HfO2 (space group Pca21), C on O's site next to Si on Hf's site, charge -1, spin 1/2, on the O site with 4 Hf at a mean 2.18 Å, about C1 symmetry, nucleus: O with 1 Si at 1.69 Å and 2 Hf at 2.07 to 2.24 Å, 2.64 Å from the atom with the most spin by DD-PBE0 on HSE06 geometries (remark: this charge is never the stable one; the electron may be partly the host's own) -> ¹⁷O isotropic hyperfine coupling constant -12.3 MHz, ¹⁷O anisotropic HFCC A_aniso (A∥ = A_iso + 2A_aniso) -4.94 MHz, eQV_zz/h at the ¹⁷O nucleus 3.41 MHz, spin density integrated over the atom's Voronoi cell 0.031 electrons
α-alumina, rhenium atom occupying an aluminum lattice site (ReAl), charge -1, spin 1/2, about C1 symmetry, nucleus: O with 3 Al at 1.79 to 1.94 Å and 1 Re at 2.08 Å, 2.08 Å from the atom with the most spin by DD-PBE0 on HSE06 geometries -> ¹⁷O isotropic hyperfine coupling constant 2.38 MHz, ¹⁷O anisotropic HFCC A_aniso (A∥ = A_iso + 2A_aniso) -5.34 MHz, eQV_zz/h at the ¹⁷O nucleus 2.54 MHz, spin density integrated over the atom's Voronoi cell 0.048 electrons
monoclinic ZrO2 (space group P21/c), Se on O's site, charge -1, spin 1/2, on the O site with 3 Zr at a mean 2.09 Å, about C1 symmetry, nucleus: O with 4 Zr at 2.15 to 2.27 Å, 2.27 Å from the atom with the most spin by DD-PBE0 on HSE06 geometries -> ¹⁷O isotropic hyperfine coupling constant 1.72 MHz, ¹⁷O anisotropic HFCC A_aniso (A∥ = A_iso + 2A_aniso) -1.99 MHz, eQV_zz/h at the ¹⁷O nucleus -0.81 MHz, spin density integrated over the atom's Voronoi cell 0.023 electrons